Calculated properties

Compound  Case  Theory  Remark  E(+2/+1) − EV, with EV of Si0.75Ge0.25 [eV]
a regular Si-Si bond with added H and F near the interface of SiO2 on Si0.75Ge0.25(001) strained to Si  1.6 Å into the Si0.75Ge0.25 from interface 1  TASK  one site in one model; one charge is only metastable; the passivant doesn't stay bonded at the defect; the defect moves or rebonds away from this site; the same calculation in HSE06 missed its lab check  -1.29